Q: What does r²SCAN+U give for the calcium scandium vanadium oxide CaSc₂VO₆ (space group P1, no. 1)?
A: The cell volume per atom is 11.8 Å³ per atom.

Task: estimate the r²SCAN result for Ni₂Pt₃Au intermetallic (space group P4/mmm, no. 123).
Answer: magnetization M 0.49 Bohr magnetons per atom

Q: What does r²SCAN shifted to the HSE06 gap give for α-Ho₂Si₂O₇?
A: The refractive index at 589 nm at 35° to the c axis is 1.78, the refractive index n at 18° from [010] (λ = 589 nm) is 1.78 and the n (λ = 589 nm, E at 38° to a) is 1.80.

Task: estimate the r²SCAN result for NbSb2 (space group C2/m) (remark: metallic, and in good metals electrons carry most of the heat).
Answer: Pugh ratio (K/G) 1.38, speed of longitudinal sound waves 4.98 km s⁻¹, speed of sound (transverse waves) 3.02 km s⁻¹, average sound speed v_avg 3.34 km s⁻¹, characteristic Debye temperature Θ 350 K and κL,min 0.76 W/mK

Task: estimate the r²SCAN result for AgAu₁₄Bi intermetallic (space group P4/mmm, no. 123).
Answer: partial DOS of Ag 4d states at EF per eV and Ag atom 0.056, partial DOS of Au 5d states at EF per eV and Au atom 0.092, partial DOS of Bi 6s states at EF per eV and Bi atom 0.039 and partial DOS of Bi 6p states at EF per eV and Bi atom 0.57

Q: What does r²SCAN give for Ti₃Co₂Ni intermetallic (space group P4/mmm, no. 123)?
A: The average interband contribution to Im(ε) in the 800–2500 nm range is 27.

Q: What does r²SCAN+rVV10 give for C₁₂H₁₂NaO₁₂Tb (space group C222₁, no. 20)?
A: The mh* along c is 1.0 m0.

Task: estimate the r²SCAN+U result for 2H-BaCoO₃.
Answer: magnetization M 0.20 Bohr magnetons per atom

Q: What does r²SCAN give for LiCm2RuO6 (space group P21/c)?
A: The E_f is -2.59 eV per atom.

Task: estimate the r²SCAN+U result for RbWO(P₂O₇) (space group P2₁/c, no. 14).
Answer: per-atom electron population of the occupied O(2p) states 5.0 and barycentre of the filled part of the O 2p band referenced to the valence band edge Ev -4.53 eV

Q: What does r²SCAN give for Ca₂Ag₂Zn intermetallic (space group P4/mbm, no. 127)?
A: The bare Drude plasma energy is 5.31 eV, the first (lowest) plasmon energy is 9.36 eV, the negative of the ratio of the real to the imaginary part of the permittivity at 633 nm is 1.8, the fraction of incident sunlight absorbed by an opaque specimen is 23 %, the luminous transmittance of a 10 nm thick film is 43 % and the spectral extent of optical hyperbolicity is 0.00 eV.

Q: What does r²SCAN give for NaLa₂(CO₃)₃F (space group P6̄m2, no. 187)?
A: The magnitude of CQ(La) is 26.2 MHz, the frequency of the uppermost La NQR line is 5.62 MHz, the electric field gradient Vzz at F is 3.47 ×10²¹ V/m² and the EFG asymmetry (F) is 0.00.

Q: What does r²SCAN give for Nb₆RuIr intermetallic (space group Pm3̄, no. 200)?
A: The electric field gradient Vzz at Nb is 10.0 ×10²¹ V/m², the EFG asymmetry (Nb) is 0.05, the magnitude of CQ(Nb) is 77.6 MHz, the frequency of the uppermost Nb NQR line is 12.9 MHz, the electric field gradient Vzz at Ru is 0.00 ×10²¹ V/m² and the electric field gradient Vzz at Ir is 0.00 ×10²¹ V/m².

Task: estimate the r²SCAN result for Hf₆In₂Al intermetallic (space group P6̄2m, no. 189).
Answer: spectral extent of optical hyperbolicity 0.00 eV and average interband contribution to Im(ε) in the 800–2500 nm range 29

Task: estimate the r²SCAN result for Ti4Ge2CO (space group P-3m1).
Answer: partial DOS of Ti 3d states at EF per eV and Ti atom 0.81, partial DOS of Ge 4s states at EF per eV and Ge atom 0.017, partial DOS of Ge 4p states at EF per eV and Ge atom 0.14, partial DOS of C 2p states at EF per eV and C atom 0.037 and partial DOS of O 2p states at EF per eV and O atom 0.099

Q: What does r²SCAN+rVV10 give for the silver beryllium chloride AgBeCl₃ (space group P2₁/c, no. 14)?
A: The convex hull distance ΔE_hull is 38 meV/atom, the E_coh per atom is 3.45 eV per atom and the density is 3.34 g/cm^3.